compound  system  method  remark  log10 of the net rate per site in s⁻¹, ignoring competing reactions (150 °C)  log10 of the net rate per site in s⁻¹, ignoring competing reactions (250 °C)  log10 of the net rate per site in s⁻¹, ignoring competing reactions (350 °C)
a-Al2O3 slab with 7.2 surface OH per nm²  reaction [C2H3O2]* + Ru(tmm)(CO)3 → [C2H3O2]Ru(tmm)(CO)2* + CO (Ru(tmm)(CO)3 = tricarbonyl(trimethylenemethane)ruthenium) at a full inhibitor layer of acetic acid (bound by AcOH + OH* → C2H3O2* + H2O; 5.4 per nm²), less one molecule per cell,, 1.11 nm² cell, gas at 10 Pa  transition-state theory on optB88-vdW//r2SCAN+rVV10  not checked against measurements; an unconfirmed saddle; one patch of a glass that a learned potential made; the reference layer relaxed to a lower form; the slab has a lower form; with estimated vibrations  -15.3  -12.7  -10.9